Computed values

According to PET-OMat-S (machine-learned potential), the (11-20) surface of KZnSb (space group P-6m2) (11.2 Å film) has a surface energy of 0.34 J/m2.
According to optPBE-vdW, the (11-20) surface of Cd3Zn2S2Se3 (space group R3m) (6.1 Å film) (remark: doubtful: it includes the strain energy of another functional's geometry) has a surface energy of 0.43 J/m2.
At the HSE03 level, the tetragonal Nb3Ge2(100) surface (space group P4/mbm) (t_film = 6.8 Å) (remark: doubtful: it includes the strain energy of another functional's geometry) shows a surface energy of 2.39 J/m2.
At the MACE-MPA-0 (machine-learned potential) level, the hexagonal GdPdSb(10-10) surface (space group P63mc) (t_film = 11.8 Å) shows a surface energy of 1.12 J/m2.